Q: What does ωB97M-V/SMD//B3LYP-D4 give for the aqueous cleavage of the Si-N bond of Si(SiH3)(NH2)2-NHSiH3 (a cluster model of silicon-rich nitride) by HF with H3O⁺ (3 further explicit waters, etchant at 1 mol/L, its parts already together, an alternative to the lowest path found, associative path) (remark: this method missed its lab check; ωB97M-V's Si-N barriers are far below those from measured etch rates)?
A: The effective activation Gibbs energy at 25 °C (maximum rise above the lowest preceding minimum, reactants included) is 34.4 kJ mol⁻¹.